rearranged OH-terminated amorphous InGaZnO4 with 3.4 OH/nm² replaced by F, removal of one surface atom as ZnF2(g), periodic surface cell, 1.16 nm² in area by HSE06//r2SCAN+rVV10 (remark: not checked against measurements; an upper bound; one patch of a glass that a learned potential made) → ΔE_removal at the most favorable site found, with any ligands drawn from the surface 3.66 eV
gas-phase dissociative attachment (e + ZnH(OH) → OH + ZnH⁻) by r2SCAN-D4//ωB97X-D3(BJ) (remark: not checked against measurements) → Eth (thermochemical, 0 K) 3.50 eV
amorphous SiO2 after drying, with 1.4 free OH/nm² and exposed, strained Si centers, surface O atom (bonded to Si, and to Al of the adsorbate; 1.7 Å below the adsorbate-free surface's top heavy atom) beside reacted AlCl3 (split into AlCl2 (on O) and Cl (on Si)), surface concentration Γ = 0.69 nm⁻² by r2SCAN+rVV10 (remark: one small patch, and a learned potential made the glass; the surface is metastable, as it has a lower form; other products may be lower) → bond length d(O-Si) 1.60 Å, r(O_surf–Al_ads) 1.73 Å
clean silver (111) surface, ordered monolayer of the phosphonic acid C12H27O3P (R-PO(OH)2 → RPO3H* + ½ H2, R = dodecyl), packing density 3.47 molecules/nm², 1 per supercell by optB88-vdW on rev-vdW-DF2 geometries (remark: not checked against measurements; noisy by about 0.05 eV) → substrate work function before coating 4.82 eV
CH3OH_ads → CH2OH_ads + H_ads on silicon-terminated Mo3Si(110) by harmonic transition-state theory on r2SCAN+rVV10//rev-vdW-DF2 (remark: the same calculation in rev-vdW-DF2 missed its lab check on barriers; the barrier may be too low, as DFT didn't follow the whole path) → log₁₀ of the forward rate constant kf (s⁻¹) at 200 °C -1.2, log₁₀ of the forward rate constant kf (s⁻¹) at 300 °C 1.2, log₁₀ of the forward rate constant kf (s⁻¹) at 400 °C 2.9, log10 of the reverse rate constant in s⁻¹ at 300 °C, per site at unit coverages 4.1, log10 of the reactive sticking probability at 300 °C -8.4
gaseous BCl2(OiPr)⁺, doublet, cation of: dichloro(isopropoxy)borane by ωB97X-D3(BJ) → maximum Hirshfeld spin population ρs(Cl) 0.03, net spin on the OCH(CH₃)₂ ligand by Hirshfeld partitioning 0.95
silicon (100) surface in the 2×1 reconstruction with one hydrogen atom at each end of every dimer, etch step (*Si)2(*SiH)CH + H(g) → (*Si)2CH2 + *SiH• (H• breaking the C-Si dimer bond, from the C side; C in place of the reacting Si atom), simulation box with 1.18 nm² in-plane area by r2SCAN+rVV10 (remark: its k-points omit Γ, so the gap may be too wide) → calculated HOMO–LUMO gap of the thin slab before the step, including surface states 1.64 eV, calculated thin-slab E_gap incl. surface states after reaction and desorption of any volatile product 1.27 eV
the gas-phase dissociative electron attachment e⁻ + BMe2(O2CH) → BMe(O2CH) + CH3⁻ by r2SCAN-D4//ωB97X-D3(BJ) (remark: not checked against measurements) → Eth (thermochemical, 0 K) 3.29 eV
gas-phase reaction Si(CH3)3(NHSi(CH3)3) + Si(NH2)(OSiH3)3 → Si(CH3)3(NHSi(OSiH3)3) + Si(CH3)3(NH2), second reactant: a molecular model of an amino group on oxide; surface modeled: silicon oxynitride by PW6B95-D3(BJ)//ωB97X-D3(BJ) (remark: not checked against measurements) → 298 K activation enthalpy for the singlet channel measured from the separated-reactant asymptote 125.8 kJ/mol
clean (-111)-oriented monoclinic ZrO2 surface, C atom (in C5H7O2; bonded to 3 H and C; one of 2 alike) of reacted acetylacetone (enol) (split into C5H7O2 (on Zr) and H (on O)), surface concentration Γ = 0.75 nm⁻² by PBEsol ΔSCF on r2SCAN+rVV10 geometries (remark: its lab check passed, but had no case like this; other products may be lower) → C 1s BE (vs. E_vac of the adsorbate-free surface, one-point calibration to experiment) 290.10 eV
monoclinic hafnium oxide [P2_1/c], Hf-site Ir, total magnetization (μB): 0 for q = +1, 1 for q = 0 by DFT (r2SCAN) (remark: the spin is unsure; a lower electronic state was found; such barriers missed their lab check, and real ones can be far lower) → electron capture barrier from Marcus theory (initial charge state +1) 1.05 eV
gaseous LaEt2, name: diethyllanthanum by ωB97M-V//ωB97X-D3(BJ) (remark: not checked against measurements) → adiabatic EA with rearrangement of the anion 0.60 eV
Al(CH3CH(CH3)O)(N(CH3)2)2 adsorbed on Al-terminated γ-TiAl(110) by RPBE//rev-vdW-DF2 (remark: the same calculation in rev-vdW-DF2 missed its lab check) → ΔE_ads (negative for stable adsorption) -1.28 eV, formation energy E_f with respect to solid aluminum and gaseous CH4, H2O, NH3 and H2 5.04 eV
loss of Cl⁻ from gaseous TaClBr4⁻ to give TaBr4 by ωB97M-V//ωB97X-D3(BJ) (remark: not checked against measurements) → dissociation energy D_0 2.78 eV
a-InGaZnO (In:Ga:Zn = 3:1:1), O atom (bonded to 2 In and 2 Zn; 3.37 Å from the defect) at interstitial H (charge +1; as a hydroxyl; nearest metals In at 2.4 Å, In at 2.8 Å, Zn at 2.8 Å, In at 2.8 Å and In at 2.9 Å) by DFT (r2SCAN) (remark: such values missed their lab check; a learned potential made the glass) → C_Q (e²qQ/h) of ¹⁷O -3.33 MHz, asymmetry parameter η of the electric field gradient tensor 0.69
+2 charged peroxide defect (self-trapped holes) in amorphous indium gallium zinc oxide (In:Ga:Zn = 3:2:1), on atoms up to a few Å from a valence-band-edge O atom initially bound to Zn at 1.89 and 1.95 Å and to In at 2.00 Å by HSE06 (relaxed in HSE06) (remark: a learned potential made the glass; not checked against measurements, and a related check on crystals missed; one site in one model) → transition level (0/2+) below Ec 1.69 eV, transition level (0/2+) above Ev 0.91 eV
one Na adatom on unsupported graphene with one missing C atom, under 6% biaxial tension by RPBE on r2SCAN+rVV10 geometries (remark: not checked against measurements; the saddle is unconfirmed; assumes that the spin changes freely) → barrier to cross the sheet from its landing position 3.40 eV
bare TiN(100), bis(cyclopentadienyl)ruthenium adsorbed on a full inhibitor layer of bis(dimethylamino)dimethylsilane (bound by SiMe2(NMe2)2 → SiC4H12N* + C2H6N*; 1.1 per nm²), 1.78 nm² cell by r2SCAN+rVV10 (remark: its electronic state is in doubt) → shortest distance from the molecule's H to the surface's Ti 3.29 Å, z-position of the precursor Ru relative to the top heavy atom of the undisturbed layer 2.8 Å, net QTAIM (Bader) charge of the adsorbed species -0.01 e
surface dissociation step SiF3N(CH3)2* + * → SiF2N(CH3)2* + F* on Ni/Si-terminated NiSi(111) by RPBE//rev-vdW-DF2 (remark: not checked against measurements) → ΔEr (each adsorbed species calculated separately) -1.25 eV
a-InGaZnO (In:Ga:Zn = 1:3:2), O atom (bonded to 1 In and 3 Zn at 1.95 to 2.06 Å), no defects, quench #1 by DFT (r2SCAN) (remark: such values missed their lab check; a learned potential made the glass) → C_Q (e²qQ/h) of ¹⁷O -2.99 MHz, asymmetry parameter η of the electric field gradient tensor 0.78
the gas-phase reaction HfCpF3 → HfCpF2 + F by a collision-limit estimate on r2SCAN-D4//PBE0-D3(BJ) (remark: not checked against measurements) → upper-limit estimate of log10(k∞ / s⁻¹) at T = 200 °C -52.9, upper-limit estimate of log10(k∞ / s⁻¹) at T = 300 °C -40.5, upper-limit estimate of log10(k∞ / s⁻¹) at T = 400 °C -31.7
wurtzite AlN [P63mc], H on N's site, neutral, H relaxed off the site, like an interstitial beside a vacancy, averaged over directions by HSE06 (partly with r2SCAN force constants) + T-matrix and Boltzmann transport (remark: the same calculation in r2SCAN missed its lab check) → defect concentration giving ΔκL/κL,0 = −10% at 300 K 3.9e+18 per cm³, defect concentration giving ΔκL/κL,0 = −50% at 300 K 5.4e+19 per cm³
a-InGaZnO (In:Ga:Zn = 1:1:2), O atom (neighbours Ga at 1.81 Å (which has 3 O), In at 2.07 Å (5 O), In at 2.16 Å (5 O); 2.71 Å from the defect) at an O vacancy (charge +1; the missing O was bonded to 1 In and 2 Ga; nearest metals Ga at 1.8 Å, In at 2.3 Å, Ga at 3.0 Å, Zn at 3.1 Å and Ga at 3.4 Å) by HSE06 on r2SCAN geometries (remark: not checked against measurements; a learned potential made the glass; it may ionize in a larger cell; this form is never the stable one in HSE06) → ¹⁷O isotropic hfcc -114 MHz, smallest-magnitude principal component of the oxygen-17 hyperfine interaction -100 MHz, intermediate-magnitude principal component of the oxygen-17 hyperfine interaction -101 MHz, principal value of A(¹⁷O) with the largest magnitude -140 MHz
Mg-for-Ni substitution at the Σ5 (310)[001] symmetric tilt grain boundary in NiAl of CsCl type, ground-state solute position, one solute per 0.78 nm² of boundary by DFT (r2SCAN) → solute-to-nearest-Ni distance for the Mg solute 2.30 Å, solute-to-nearest-Al distance for the Mg solute 2.65 Å, Bader charge of the Mg solute 1.57 e, V_Voronoi of the Mg solute 15.1 Å³